Computed values

Within PBEsol ΔSCF on r2SCAN+rVV10 geometries, an O atom (bonded to Ru, and to Al and 2 Ru of the surface; one of 4 alike) of intact adsorbed RuO4 on bare RuAl(110) (coverage 1.00 per nm²) (remark: its lab check passed, but had no case like this; partly dissociated, with a bond stretched by over 18%; at best metastable, as a reacted form is lower) is found to have an EB(O 1s) (EF = 0, calibrated to one experimental line) of 530.46 eV.
An In atom (bonded to 5 O at 2.09 to 2.22 Å) in amorphous In-Ga-Zn oxide (In:Ga:Zn = 2:2:1) (defect-free, quenched sample 1) was studied in r2SCAN (remark: such values missed their lab check, which had only other elements; a learned potential made the glass), where its C_Q (e²qQ/h) of ¹¹⁵In equals -161 MHz and its η (EFG) equals 0.62.
polar orthorhombic (Pca21) Hf0.5Zr0.5O2 with Ba on 3.12% of the cation sites and compensating vacancies on 1.56% of the O sites (stress-free, one quasi-random Zr16Hf15BaO63 cell) was studied in LDA (remark: not checked against measurements), where its cell parameter a equals 5.217 Å, its lattice constant b equals 4.999 Å and its c equals 5.041 Å.
Within transition-state theory on optB88-vdW//r2SCAN+rVV10, the reaction MoF6 → MoF6* (between the inhibitors) at a full inhibitor layer of butanal (bound by butanal → C4H7O* + ½ H2; 5.6 per nm²) on bare (100) face of TiN (1.78 nm² cell, gas at 10 Pa) (remark: not checked against measurements; from a constrained structure, not a true saddle; the adsorbed precursor is ionized, so this holds only at about one per cell; the top may be a constrained point on the way into the layer; with estimated vibrations) is found to have a log10 of net reaction events per site per second at 250 °C, disregarding competing reactions of 4.1, a log10 of net reaction events per site per second at 400 °C, disregarding competing reactions of 4.0 and a log10 of net reaction events per site per second at 550 °C, disregarding competing reactions of 3.4.
Within ωB97M-V//ωB97X-D3(BJ), the gas-phase dissociation Ga(O)Me⁺ → GaMe + O⁺ (remark: not checked against measurements) is found to have a dissociation energy D_0 of 8.87 eV.
the reaction ring-C6* → chain-C6* on Rh(211) (chain-C6: a chain of bare carbon atoms, ring-C6: a ring of bare carbon atoms) was studied in optB88-vdW//rev-vdW-DF2 (remark: the same calculation in rev-vdW-DF2 missed its lab check), where its forward barrier Ea,fwd, referenced to the adsorbed reactant equals 0.66 eV.
Interstitial arsenic (Asᵢ) in diamond (C) (in the lowest form on its migration path) was studied in r2SCAN (remark: this method missed its lab check), where its lowest of the three principal elastic dipole components, charge +1, Fermi level pinned to the VBM (positive = lattice dilation) equals 42.0 eV, its middle eigenvalue of the elastic dipole tensor, charge state +1, EF at the valence band maximum (positive for lattice expansion) equals 47.7 eV and its maximum eigenvalue of the elastic dipole tensor Pij for q = +1 and EF = E_VBM (positive = expansive) equals 92.7 eV.
the gas-phase ion-pair formation e⁻ + Li(allyl) → Li⁺ + allyl⁻ + e⁻ was studied in ωB97M-V//ωB97X-D3(BJ) (remark: not checked against measurements), where its Eth (thermochemical, 0 K) equals 7.09 eV.
the asymmetric 44.4° grain boundary (1 -11 5)/(-1 -1 1) (Σ21) in fluorite PtAl2 was studied in r2SCAN + Landauer transport (remark: this method missed its lab check on pure metals' clean boundaries), where its resistance–area product (RA) equals 0.999 fΩ m², its average reflection probability R for electrons incident from the (1 1̄1 5) grain equals 47.7 %, its average reflection probability R for electrons incident from the (1̄ 1̄ 1) grain equals 48.3 % and its Landauer–Büttiker conductance per unit area equals 0.4805 ×10¹⁵ S/m².
Sn dissolved in NiSi (No. 62) (rich limits set by the pure elements or spontaneous vacancies, ignoring other compounds) was studied in RPBE on r2SCAN geometries (remark: not checked against measurements), where its equilibrium activation energy for diffusion by the interstitial mechanism, relative to its most stable site (Ni-rich limit) equals 5.30 eV and its equilibrium activation energy for diffusion by the interstitial mechanism, relative to its most stable site (Si-rich limit) equals 4.38 eV.
Within PBE0-D3(BJ)/SMD//B3LYP-D4, the aqueous oxidation of the Si-P bond of SiH2(OH)-PH2 (a cluster model of phosphorus-doped silicon) by H2O2 (3 further explicit waters, etchant at 1 mol/L, multistep oxidation) (remark: this method missed its lab check; the change with temperature is unreliable; leaves out a competing branch in which the oxidant splits) is found to have a log10 of the reaction rate per bond in 1/s from the Eyring equation at 80 °C with 1 M etchant of -1.6.
the gas-phase ion-pair formation e⁻ + MoCp2(OMe) → MoCp2⁺ + OCH3⁻ + e⁻ was studied in B2GP-PLYP-D3(BJ)//ωB97X-D3(BJ) (remark: not checked against measurements), where its Eth (thermochemical, 0 K) equals 7.23 eV.
the gas-phase EI fragmentation pathway SeO₂(OH) + e⁻ → [SeO₂]⁺ + OH + 2e⁻ was studied in B2GP-PLYP-D3(BJ)//ωB97X-D3(BJ) (remark: not checked against measurements), where its Eth (thermochemical, 0 K) equals 12.66 eV.
CH₂C* → CHC* + H* on Mo(111) was studied in optB88-vdW//rev-vdW-DF2 (remark: not checked against measurements), where its energy of reaction with all species adsorbed separately equals -0.56 eV.
Within transition-state theory on rev-vdW-DF2//r2SCAN+rVV10, the reaction O-H* + (O)2Hf(C5H5)(NMe2)* → (O)3Hf(C5H5)* + HNMe2 (later ligand exchange; following O-H* + HfCp(NMe2)3 → O-Hf(C5H5)(NMe2)2* + HNMe2 and then O-H* + O-Hf(C5H5)(NMe2)2* → (O)2Hf(C5H5)(NMe2)* + HNMe2; the grafted Hf is bonded to three O of the surface) on hydroxylated m-HfO₂(1̄11) (2.3 terminal OH nm⁻², 2.3 bridging OH nm⁻²) (1.31 nm² cell) (remark: r2SCAN+rVV10 missed its lab check on barriers; the products lie above the transition state) is found to have a log10(k/s⁻¹) at 100 °C of -3.1, a log10(k/s⁻¹) at 200 °C of 0.4, a log10(k/s⁻¹) at 300 °C of 2.6 and a log10(k/s⁻¹) at 400 °C of 4.2.
Within HSE06, a lanthanum-for-aluminum substitution (La_Al) in alpha-Al₂O₃ (No. 167) (remark: less sure for a partly filled d or f shell; a charge may not be stable; the host's gap may be too narrow) is found to have a trap level Et − Ev (+2/+1) of 0.49 eV, a trap depth Ec − Et (+2/+1) of 7.62 eV, a trap level Et − Ev (+1/0) of 0.71 eV and a trap depth Ec − Et (+1/0) of 7.40 eV.